Calculated properties

Calculations on tetragonal Hf3Si2 [P4/mbm] with DFT-r2SCAN yield an average DOS within approximately ±0.4 eV of the Fermi level of 0.616 states/eV per atom. Calculations on the (100) surface of RaAgPoF [P4/nmm] (4.7 Å film) with DFT-PBEsol yield a specific surface energy of 0.37 J m-2. With DFT-r2SCAN, we obtain for a (110)-oriented surface of tetragonal V5RhPt4 [P4/mmm] (7.6-Å-thick slab) a specific surface energy of 2.87 J m-2. Calculations on Ge substituting for Sn in Ni2SnAs [Pmmn] (1 in 8) with DFT-PBEsol yield a substitutional energy of 0.17 eV. With DFT-HSE06, we obtain for Mn3Ge [Pm-3m] a magnetization M of 2.36 μ_B/atom. Measurements on Mn3Ge (D0_22, I4/mmm) find a saturation moment per atom of 0.23 μB (298 K, composition Mn3.4Ge). With DFT (LDA), we obtain for a (100)-oriented surface of orthorhombic lanthanum diselenide (LaSe2) [Immm] (4.3-Å-thick slab) a CBM depth below vacuum of 3.66 eV. Calculations on the (10-10) surface of Mn2Co3Ge [P-3m1] (6.9 Å film) with DFT-r2SCAN yield a vacuum work function of 4.43 eV. With DFT-r2SCAN, we obtain for a (010)-oriented surface of monoclinic In2B2PAs3 [Cm] (5.6-Å-thick slab) an average nearest-neighbour interatomic distance of 2.141 angstrom, a slab thickness d between the centres of the outermost atoms of 4.596 angstrom and a shortest interatomic contact of 1.876 angstrom. Calculations on a (110)-oriented surface of tetragonal Sc2IrPt [P4/mmm] (6.8-Å-thick slab) with DFT-PBEsol (remark: doubtful) yield an average DOS within approximately ±0.2 eV of the Fermi level of 0.619 states/eV per atom. Calculations on orthorhombic Ir8AgPtCu2 [Imm2] with PET-OMat-S (machine-learned potential) yield a formation energy per atom of 0.22 eV per atom. Calculations on N_C (site 2 of 2) in monoclinic Zr5NbC6 [C2/m] (substituted fraction x = 1/18) with DFT-r2SCAN yield an average DOS within approximately ±0.4 eV of the Fermi level of 0.215 states/eV per atom. With PBEsol+DMFT, we obtain for Mn substituting for Mo (site 4 of 4) in Mo3RuN4 [P-6m2] (5.56% Mn) a largest local d moment surviving at long times in the paramagnet of 3.452 Bohr magnetons and a largest instantaneous d-shell magnetic moment of 3.700 Bohr magnetons. Calculations on the (11-20) surface of CaAgF3 [R3c] (8.9 Å film) with DFT-HSE06 yield an average nearest-neighbour interatomic distance of 2.234 angstrom, a slab thickness d between the centres of the outermost atoms of 7.639 angstrom and a shortest interatomic contact of 2.180 angstrom. Calculations on a neutral Ga-on-In antisite in InGa3Se4 [Pmm2] (32-atom cell, from the pure elements) with r2SCAN+D3(BJ) (remark: doubtful: it includes the strain energy of another functional's geometry) yield a formation enthalpy of 0.01 eV. With HSE06+D3(BJ), we obtain for a free-standing 2D crystal of trigonal HfNbSnS6 [P312] (2 layers thick) (remark: doubtful: the k-mesh, or the interpolation on it, may be too coarse) a vacuum work function of 5.81 eV. Calculations on monoclinic Ag2Co2TeO6 [C2/m] with MACE-MPA-0 (machine-learned potential) yield an atomic volume of 14.9 Å³ per atom. Calculations on the (11-20) surface of UCu2P2 [P-3m1] (3.8 Å film) with rev-vdW-DF2+SOC (remark: doubtful: it includes the strain energy of another functional's geometry) yield a specific surface energy of 1.38 J m-2. Calculations on a neutral Zr vacancy (site 1 of 2) in MgZr3Pd12 [P4/mmm] (32-atom cell, from the pure elements) with r2SCAN+SOC (remark: doubtful: it includes the strain energy of another functional's geometry) yield a formation enthalpy of 4.78 eV. Calculations on Al_Zr^{×} in hexagonal Zr2PtPdAl2 [P-6m2] (36 atoms/cell) with DFT-HSE06 yield an average DOS within approximately ±0.4 eV of the Fermi level of 0.456 states/eV per atom. With DFT-PBEsol, we obtain for a (11-20)-oriented surface of trigonal Ni2AgCuIn2 [P3m1] (4.3-Å-thick slab) an average DOS within approximately ±0.2 eV of the Fermi level of 0.719 states/eV per atom. Calculations on V_Te^{×} (next to 3 Ta) in trigonal HfTaS2Te2 [P3m1] (24-atom supercell, elemental reference states) with PET-MAD-S 1.6 (machine-learned potential) (remark: doubtful: it includes the strain energy of another functional's geometry) yield a formation enthalpy of 1.49 eV. Calculations on the (100) surface of Ni5Sn [Cmmm] (7.3 Å film) with DFT-HSE06 (remark: doubtful: it includes the strain energy of another functional's geometry) yield a specific surface energy of 1.52 J m-2. Calculations on the (001) surface of ScMnGe [P4/nmm] (13.4 Å film) with BEEF-vdW yield an average DOS within approximately ±0.2 eV of the Fermi level of 0.520 states/eV per atom, a spin polarization near E_F of -32.13 % and a max. atomic spin moment m_s of 2.103 Bohr magnetons. With PET-OMat-S (machine-learned potential), we obtain for the (010) surface of Na6CdGe2 [C2/m] (7.8 Å film) a specific surface energy of 0.39 J m-2. Calculations on the (010) surface of TiVO4 [P21/m] (3.7 Å film) with MACE-MPA-0+D3(BJ) (machine-learned potential) yield a specific surface energy of 0.48 J m-2. With r2SCAN0, we obtain for Pb6Se5S [P-62m] a calculated band-gap energy of 0.36 eV. Calculations on P substituting for Te in Sc6OsTe2 [P-62m] (1 in 6) with DFT-r2SCAN yield a length of lattice vector a of 7.616 angstrom, a lattice parameter c of 3.913 angstrom, a mean distance between the dopant and its 9 nearest neighbours of 2.871 angstrom and a per-atom volume change ΔV/V_0 of -1.702 %. Calculations on a neutral Au vacancy in Rb2CuAuCl6 [I4/mmm] (40-atom cell) with DFT-HSE06 (remark: doubtful) yield a calculated HOMO-LUMO energy gap ΔE_HL of 0.000 eV. With r2SCAN+rVV10+SOC, we obtain for Re_Si (next to 6 Co and 3 Ti) in trigonal TiCoSi [P31m] (substituted fraction x = 1/9) a substitutional energy of 3.03 eV. Calculations on Ti_Y (17-fold site) in monoclinic Y3Ag3Ga8 [C2/m] (substituted fraction x = 1/6) with DFT (LDA) yield an average DOS within approximately ±0.4 eV of the Fermi level of 0.397 states/eV per atom, a cell spin magnetic moment of 0.000 Bohr magnetons and a max. atomic spin moment m_s of 0.000 Bohr magnetons. Calculations on V_Ta^{×} in cubic ScTaAl4 [F-43m] (24 atoms/cell) with DFT-r2SCAN (remark: doubtful) yield an average DOS within approximately ±0.4 eV of the Fermi level of 0.248 states/eV per atom. With PET-OMat-S (machine-learned potential), we obtain for tetragonal Fe2PtNi [I-4m2] a Hill shear modulus of 65.57 GPa, a Young's modulus (Voigt–Reuss–Hill average) of 175.1 GPa, a C11 of 231.0 GPa, a C12 of 169.8 GPa, a C13 of 144.3 GPa and a C33 of 222.2 GPa.